First-principles data

| formula | space group | method | DOS(E_F) [per eV per atom] |
|---|---|---|---|
| U2Ir3Si5 | Ibam | r2SCAN | 0.53 |
| Ba2IrPtN | P4/mmm | r²SCAN+rVV10 | 0.20 |
| Sc3RhPt2Ga3 | P-62m | r2SCAN | 0.68 |
| Li2InSn | Pmmn | r2SCAN | 0.22 |
| LaNiCuAs2 | I-4m2 | r2SCAN | 0.50 |
| LaIrSn | Pnma | r2SCAN | 0.53 |
| Y5Ni2Ga | I4/mcm | r2SCAN | 0.93 |
| Sc4PbC2Bi | P-6m2 | r2SCAN | 0.43 |